Simulation summary

MgPbSSe [No. 160], +2.4% axial strain in the [0001] direction
functional: DFT (LDA)
volume per atom: 22.6 Å^3/atom

B8P6SbAs [No. 38], uniaxial ε_[001] = -3.6%, ε⊥ = 0
functional: GW (G0W0@r2SCAN)
calculated smallest direct gap: 1.443 eV

PtGeO [No. 29]
functional: hybrid DFT (HSE06)
remark: doubtful: it includes the strain energy of another functional's geometry
E_form: -0.88 eV atom⁻¹

PtNi3Ge2 [No. 99]
functional: PBEsol+SOC
electronic DOS in a window of about ±0.2 eV centered on the Fermi energy: 0.241 states/eV per atom

SnBi2ZrO6 [No. 146]
functional: hybrid DFT (HSE06)
E_form: -1.75 eV atom⁻¹

ordered Ta0.25Nb0.75Ni2 [No. 156]
functional: DFT (r2SCAN)
cell length a: 4.760 Å
unit cell dimension c: 7.743 Å
density ρ: 10.16 g/cm3
average nearest-neighbor distance ⟨dNN⟩: 2.484 Å
minimum first-shell coordination distance d_min of Ta: 2.740 Å
longest Ta–neighbour distance in the first coordination sphere: 3.006 Å

Cd4ZnHgSe5Te [Cm]
functional: Stillinger-Weber (force field)
volume per atom: 27.8 Å^3/atom

Ta2Au [No. 12], in the unit cell of V2Au
functional: r2SCAN-L
electronic DOS in a window of about ±0.2 eV centered on the Fermi energy: 0.720 states/eV per atom

Y4PtGa3 [No. 44], at 1.5 gigapascals
functional: hybrid DFT (HSE06)
volume per atom: 23.1 Å^3/atom

Au2Co2TeO6 [C2/m]
functional: LDA+U
maximum local spin moment: 2.616 μB

Ta2Pd2AlIn [No. 115]
functional: DFT (r2SCAN)
second-order elastic constant C33: 232.7 GPa
second-order elastic constant C44: 81.54 GPa
Hill-averaged Poisson ratio: 0.309
polycrystalline longitudinal elastic wave velocity vl: 4.923 km/s
polycrystalline shear wave velocity: 2.586 km/s
Debye temperature from elastic constants: 322.9 K

YZrTaO6 [P-31c]
functional: DFT-PBEsol
wavenumber of the lowest-lying optical phonon at the Brillouin zone centre (negative if imaginary): 61.83 cm-1
mean electronic dielectric constant ε∞: 4.671
n∞ (orientational average): 2.161
birefringence Δn (ne − no): -0.252